Computed values

r2SCAN+rVV10 run on CuInP2S6-type monolayer of CuGaP2S6, relaxed from a polar starting point, upward polarization (remark: this method missed its lab check; another form is lower than the polar one) finished: z of the mobile cation relative to the layer's middle = 1.323 angstrom
r2SCAN+rVV10 run on CuInP2S6-type monolayer of AgSbP2Se6, polarization down, relaxed from polar initial positions (remark: this method missed its lab check; it has no polar well) finished: z of the mobile cation relative to the layer's middle = -0.003 angstrom